Crystal, Case, Functional, Remark, O 1s XPS binding energy shift (initial-state approximation) referenced to the mean of all O sites in the defect-free film [eV], "O 1s BE shift (initial state only, same atom, defective minus pristine) [eV]"
a-InGaZnO₄ obtained at a quenching rate of 3 K ps⁻¹, "O atom (bonded to 2 In, 1 Ga and 1 Zn; 3.05 Å from the defect) at an O vacancy (charge +2; the missing O was bonded to 1 In and 2 Ga; nearest metals Ga at 2.2 Å, In at 2.5 Å, Ga at 2.7 Å, Ga at 3.2 Å and In at 3.7 Å)", r2SCAN, "not checked against measurements; a learned potential made the glass; includes a lasting rearrangement of the glass; without the cell's charged background, about 0.2 eV higher per unit of positive charge; with the core hole its sign may differ", -0.05, -0.11